Calculated properties

[r2SCAN] Ti5Sn3O in P6_3/mcm: O 2p PDOS per atom integrated over occupied states = 5.0, O 2p-band center vs. EF (occupied states) = -6.63 eV
[r2SCAN] BaZnZr2N4 in Cmcm: Ba 5p PDOS per atom integrated over occupied states = 5.9, occupied Ba 5p band center relative to the valence band maximum = -11.82 eV, Zn 3d PDOS per atom integrated over occupied states = 9.9, occupied Zn 3d band center relative to the valence band maximum = -6.46 eV, Zr 4d PDOS per atom integrated over occupied states = 2.1, occupied Zr 4d band center relative to the valence band maximum = -3.03 eV